| Compound | Case | Theory | Antimony 5p content of the orbital vacated by vertical electron removal [%] | Oxygen 2p content of the orbital vacated by vertical electron removal [%] | Antimony 5s content of the orbital vacated by vertical electron removal [%] | Carbon 2p content of the orbital vacated by vertical electron removal [%] | Hydrogen 1s content of the orbital vacated by vertical electron removal [%] | r_rms (ionized orbital, vertical ionization) [angstrom] |
|---|---|---|---|---|---|---|---|---|
| gaseous SbMe2(OiPr) | name: isopropoxodimethylantimony | ωB97M-V//ωB97X-D3(BJ) | 44 | 17 | 15 | 14 | 6 | 1.9 |